Calculated properties

When oxygen vacancy (V_O) in the vicinity of the HfO₂/GaAs(110) interface (distance into GaAs from interface 1 of 0.0 Å, interface 1 being the upper (110) face of GaAs against HfO₂, neighbours 1 Ga + 1 Hf) is calculated with HISS (remark: one site in one model; shallow levels aren't counted), the preferred charge state in the p-type limit (Fermi level at the GaAs VBM) is 2 e and the thermodynamically stable charge state at E_F = E_CBM in GaAs is -2 e.